Calculated properties

formula, space group, functional, remark, highest Γ-point phonon frequency [cm⁻¹]
Bi2 Cs1 Na3 Rb2, No. 166, DFT-r2SCAN, without LO-TO splitting, 238
Ba1 Sn2, No. 164, DFT-HSE06, without LO-TO splitting, 160